First-principles data

α-cristobalite SiO₂(101) surface with 4.9 single silanol groups per nm², band of the O-H stretch of weakly hydrogen-bonded OH bonded to Si (the lower in wavenumber of 2 such; one mode per cell) at the reacting site before the step O-H* + RuCp2 → O-Ru(C5H5)* + CpH, 1.6 nm² cell by rev-vdW-DF2 (remark: such values missed their lab check in r2SCAN+rVV10) -> harmonic wavenumber 3540 cm^-1